Compound; Space group; Functional; net spin moment [μ_B/atom]
VPt3SSe7; P3m1; rev-vdW-DF2; 0.11
MnCo; P4/mmm; WC; 0.37